First-principles data

HISS predicts that titanium replacing hafnium (Ti(Hf)) (site 3 of 3) in Hf5In (space group P4/mmm) (1 in 20) has an electronic DOS in a window of about ±0.4 eV centered on the Fermi energy of 0.650 states/eV per atom.
DFT-PBEsol gives Nb2Cu3Si (space group P6_3/mmc) an electronic DOS in a window of about ±0.4 eV centered on the Fermi energy of 0.977 states/eV per atom.
DFT (r2SCAN) predicts that Rh2Sn (space group Pnma) has an electronic DOS in a window of about ±0.4 eV centered on the Fermi energy of 0.688 states/eV per atom.
hybrid DFT (HSE06) predicts that gallium replacing tin (Ga(Sn)) (next to 3 Ge and 1 Sn) in Sn5SiGe6 (space group P1) (1 in 10) has an electronic DOS in a window of about ±0.4 eV centered on the Fermi energy of 0.134 states/eV per atom.
DFT-PBEsol gives Y2ZnAuAl4 (space group Pm) an electronic DOS in a window of about ±0.4 eV centered on the Fermi energy of 0.440 states/eV per atom.
r2SCAN+SOC predicts that Ca3Cu8Ga3 (space group P-1) has an electronic DOS in a window of about ±0.4 eV centered on the Fermi energy of 0.397 states/eV per atom.
hybrid DFT (HSE06) gives Hf4In2BN (space group P-3m1) an electronic DOS in a window of about ±0.4 eV centered on the Fermi energy of 0.295 states/eV per atom.
DFT-PBEsol predicts that Zr3ScCo8Al4 (space group Pm-3m) has an electronic DOS in a window of about ±0.4 eV centered on the Fermi energy of 0.631 states/eV per atom, a spin polarisation in the vicinity of the Fermi level of 14.37 %, a GH of 66.26 GPa, an E_VRH of 174.8 GPa, a single-crystal elastic constant C11 of 226.2 GPa and a single-crystal elastic constant C12 of 128.6 GPa.
hybrid DFT (HSE06) gives Ca2ScCu9 (space group C2/m) an electronic DOS in a window of about ±0.4 eV centered on the Fermi energy of 0.407 states/eV per atom.
BEEF-vdW gives a neutral antimony vacancy (V(Sb)) in Y5Ir2Sb (space group Fmmm) (32-atom cell) an electronic DOS in a window of about ±0.4 eV centered on the Fermi energy of 0.900 states/eV per atom.
optB88-vdW gives vanadium replacing tungsten in W3Ag (space group Pm-3m) (1 in 24) an electronic DOS in a window of about ±0.4 eV centered on the Fermi energy of 0.638 states/eV per atom.
DFT-PBEsol gives a neutral Al vacancy (next to 2 Al and 10 Pt) in Pt11Al5 (space group P2/m) (32-atom cell) an electronic DOS in a window of about ±0.4 eV centered on the Fermi energy of 0.460 states/eV per atom.
DFT-PBEsol predicts that phosphorus replacing germanium (P(Ge)) (site 4 of 7) in SnGe5 (space group Pmm2) (1 in 20) has an electronic DOS in a window of about ±0.4 eV centered on the Fermi energy of 0.173 states/eV per atom.
hybrid DFT (HSE06) gives PtNiCu2 (space group I-4m2) (remark: doubtful: the average over energy may be far from the value at the Fermi level itself, and can even change the other way) an electronic DOS in a window of about ±0.4 eV centered on the Fermi energy of 0.572 states/eV per atom.
SCAN+rVV10 predicts that Hf10VSnSb4 (space group C2) has an electronic DOS in a window of about ±0.4 eV centered on the Fermi energy of 0.757 states/eV per atom.
hybrid DFT (HSE06) gives arsenic replacing vanadium (As(V)) in inverse trirutile WV2O6 (1 in 8) an electronic DOS in a window of about ±0.4 eV centered on the Fermi energy of 0.000 states/eV per atom, a total magnetic moment per cell of 14 μ_B and a largest local magnetic moment (spin contribution) of 1.679 μ_B.
hybrid DFT (HSE06) gives Hf2Pd (space group Fd-3m) an electronic DOS in a window of about ±0.4 eV centered on the Fermi energy of 0.526 states/eV per atom.
DFT-PBEsol gives Ti2CoAl2 (space group I4mm) an electronic DOS in a window of about ±0.4 eV centered on the Fermi energy of 0.816 states/eV per atom.
hybrid DFT (HSE06) gives Cu2RhSe4 (space group P2/m) an electronic DOS in a window of about ±0.4 eV centered on the Fermi energy of 0.313 states/eV per atom.
DFT (r2SCAN) predicts that Ge substituting for As in Ni5SiAs (space group P4/mmm) (1 in 4) has an electronic DOS in a window of about ±0.4 eV centered on the Fermi energy of 0.462 states/eV per atom.
rVV10 predicts that a neutral tellurium vacancy (V(Te)) (site 3 of 5) in Zr2Pd3Te10 (space group P-1) (30-atom cell) has an electronic DOS in a window of about ±0.4 eV centered on the Fermi energy of 0.435 states/eV per atom.
HSE12s gives gold replacing nickel (Au(Ni)) in Mg2Sc3Ni3 (space group P6_3/mcm) (1 in 12) an electronic DOS in a window of about ±0.4 eV centered on the Fermi energy of 0.627 states/eV per atom.
mBEEF gives Cu2SbTe3 (space group Cc) an electronic DOS in a window of about ±0.4 eV centered on the Fermi energy of 0.500 states/eV per atom.
SOGGA gives a neutral Nb vacancy (site 1 of 2) in HfNb2TiO8 (space group Pm) (24-atom cell) an electronic DOS in a window of about ±0.4 eV centered on the Fermi energy of 0.677 states/eV per atom.